| crystal | space group | theory | E_form [eV atom⁻¹] | experimental value |
|---|---|---|---|---|
| Mn2NSe | Cmcm | r2SCAN | -0.66 | - |
| CdGa2O4 | R3m | PBEsol | -1.62 | CdGa2O4 (Fd-3m): formation enthalpy = -324.1 kcal/mol (298 K) |